Formula  Space group  Theory  Result
orthorhombic Al10NiCo3Ti2  Amm2  MACE-MPA-0 (machine-learned potential)  shear modulus (VRH average) 84.70 GPa; E_VRH 208.5 GPa; highest zone-center phonon frequency of the computed cell 397.6 cm^-1; ΔH_mix relative to TiNi2Al5 (I4/mmm) and TiCo2Al5 (I4/mmm) -1.611 meV atom⁻¹; Poisson's ratio from the Hill-averaged bulk and shear moduli 0.231; polycrystalline longitudinal sound velocity 7.312 km/s
orthorhombic Pd2RhFe3  Cmmm  MS1  magnetic moment 1.76 μ_B/atom